When an unsupported (001) nanosheet comprising 6 cationic layers of t-Hf0.5Zr0.5O2 (P42/nmc) (3.6 × 3.6 × 5.2 Å cell setting, Hf/Zr ordered in alternate layers, 1 O removed per 26 Å² of each surface and 2 Cl added per atom removed) is calculated with r2SCAN+rVV10 (remark: not checked against measurements; the film left that phase as it relaxed, and what it became depends on the search), the excess energy per surface area (mean of both faces, relative to the crystal and free HCl and H2O at 0 K) is 0.641 J/m², the energy relative to the bulk monoclinic (P21/c) phase and free HCl and H2O at 0 K is 265.4 meV per cation, the energy change from the bare film (per O replaced by 2 Cl, taking up HCl and giving off H2O, negative if favorable) is -1.699 eV and the magnitude of the difference between its faces' vacuum levels is 0.00 eV.

We ran r2SCAN on r2SCAN+rVV10 geometries on a slab model of the orthorhombic Pca21 HfO2 (001) surface (free-standing, 4 cation layers) (polar axis [001], substitutions of 2 F for one O, 2 per side per 26 Å², surfaces named by the polarization before relaxation) (remark: not checked against measurements; the film left that phase as it relaxed, and what it became depends on the search) and found that its excess energy per surface area (mean of both faces, relative to the crystal and free HF and H2O at 0 K) is -1.612 J/m², its energy relative to the bulk monoclinic (P21/c) phase and free HF and H2O at 0 K is -597.5 meV per cation and its vacuum level at the polarization's positive face minus that at its negative face is 0.00 eV.